First-principles data

According to harmonic transition-state theory on RPBE//rev-vdW-DF2, the reaction HCOOH* → COOH* + H* on Mo(110) precovered with 1.7 PhEt per nm² (1.75 nm² cell, PhEt: ethylbenzene) (remark: the barrier may be too high, as the path starts above the reactants' lowest state; the search may have missed a lower arrangement of the layer; any barrier to entering the layer is left out) has a log10 of the reactive sticking coefficient at 300 °C, neglecting site blocking by the layer of -1.6.

According to harmonic transition-state theory on r2SCAN+rVV10//rev-vdW-DF2, H abstraction from CH3OH* to give CH2OH* and H* on Ru(0001) bearing 1.3 PhEt per nm² (1.59 nm² cell, PhEt: ethylbenzene) (remark: the same calculation in rev-vdW-DF2 missed its lab check on clean surfaces' barriers; any barrier to entering the layer is left out) has a log10 of the reactive sticking coefficient at 300 °C, neglecting site blocking by the layer of -3.0.